InSbTe2 in Imma by PET-OMAD-S (machine-learned potential) → polycrystalline shear modulus in the Voigt-Reuss-Hill approximation 18.00 GPa, modulus of elasticity (Hill average) 47.64 GPa, maximum zone-centre vibrational frequency of the computational cell 128.0 cm⁻¹, energy relative to the ordered R-3m structure -1.317 meV atom⁻¹, VRH Poisson's ratio 0.323, longitudinal acoustic velocity (polycrystalline average) 3.186 km s⁻¹